First-principles data

Formula; Symmetry; System; Functional; Calculated Eg [eV]
PdO2F2; P-1; (100) plane strained biaxially by +1.6%; HSE06+D3(BJ); 2.09